{"formula": "rhombohedral InGaO3", "sg": "No. 161", "case": "(0001) biaxial strain, ε = -1.5%", "xc": "AM05", "theoretical band gap [eV]": 1.63, "experimental value": "unstrained InGaO3 (β-Ga2O3 type, C2/m): band gap = 3.3 eV (approximate)"}
{"formula": "CdZnO2", "sg": "R3m", "xc": "PBEsol", "atomic volume [Å³/atom]": 13.9}
{"formula": "trigonal WCoNiSi6", "sg": "No. 156", "xc": "PBEsol", "formation energy [eV per atom]": -0.31}
{"formula": "monoclinic CaTaNb2O6", "sg": "No. 8", "case": "in the BaTaNb2O6 lattice", "xc": "LDA", "remark": "doubtful", "electronic DOS in a window of about ±0.2 eV centered on the Fermi energy [states/eV per atom]": 0.317}
{"formula": "NbSe2", "case": "atomically thin sheet, uniaxially strained in-plane by +1.2%, normal to a shortest lattice vector", "xc": "revPBE", "work function φ [eV]": 5.46}
{"formula": "monoclinic AuAgSn3", "sg": "No. 5", "case": "ε_[100] = +3%, uniaxial", "xc": "PBEsol", "remark": "doubtful", "total energy per atom referenced to zero strain [meV per atom]": 2.267}
{"formula": "orthorhombic Fe3Co4Pt", "sg": "No. 65", "xc": "PBEsol", "atomic volume [Å³/atom]": 11.6}
{"formula": "TiCoSi", "sg": "P-62m", "case": "-3% uniaxial strain along [1-100]", "xc": "PBE", "atomic volume [Å³/atom]": 12.8}
{"formula": "MoS2", "case": "sheet, -1.6% uniaxial strain in its plane, at right angles to a shortest lattice vector", "xc": "PBE", "CBM depth below vacuum [eV]": 4.20}
{"formula": "trigonal Ag2CdSn", "sg": "No. 156", "case": "(10-10) biaxial strain, ε = +3%", "xc": "PBE", "electronic DOS in a window of about ±0.2 eV centered on the Fermi energy [states/eV per atom]": 0.350, "mean magnitude of the group velocity on the Fermi surface [10⁵ m/s]": 9.406, "mean biaxial stress (tension positive) [GPa]": 0.976}
{"formula": "tetragonal Ni2SbBr", "sg": "No. 115", "xc": "PET-OMat-S (machine-learned potential)", "GH [GPa]": 13.22, "VRH Young's modulus [GPa]": 36.65, "elastic stiffness coefficient c11 [GPa]": 73.04, "elastic stiffness coefficient c12 [GPa]": 21.68, "elastic stiffness coefficient c13 [GPa]": 50.52, "elastic stiffness coefficient c33 [GPa]": 148.4}
{"formula": "TiP2S6", "sg": "Fdd2", "xc": "r²SCAN", "theoretical band gap [eV]": 1.69}
{"formula": "orthorhombic ordered SnS1.5Se0.5", "sg": "No. 44", "case": "(001) biaxial strain, ε = +1.5%", "xc": "r²SCAN", "atomic volume [Å³/atom]": 25.0}
{"formula": "tetragonal LiInSe2", "sg": "No. 115", "xc": "WC", "remark": "without LO-TO splitting", "ω_max(Γ) [cm^-1]": 356}
{"formula": "trigonal VFeC", "sg": "No. 156", "case": "at 8 GPa", "xc": "r²SCAN", "net spin moment [μB/atom]": 0.67}
{"formula": "orthorhombic TaWN2", "sg": "No. 25", "case": "under biaxial strain of +3% in the (100) plane, other dimensions fixed", "xc": "LDA", "electronic DOS in a window of about ±0.2 eV centered on the Fermi energy [states/eV per atom]": 0.435, "mean magnitude of the group velocity on the Fermi surface [10⁵ m/s]": 4.594}